DFT results

Ti on Sn's site in rutile SnO2 (space group P42/mnm) (charge +1, spin 1/2, about C2v symmetry, nucleus: Ti with 6 O at 1.85 to 2.21 Å, part of the defect, 2.21 Å from the atom with the most spin) was studied in DD-PBE0 on HSE06 geometries (remark: transition-metal guests' couplings missed their lab check), where its ⁴⁷Ti isotropic hyperfine coupling constant equals 2.31 MHz and its dipolar hyperfine constant T for ⁴⁷Ti (A∥ = a_iso + 2T) equals -0.11 MHz.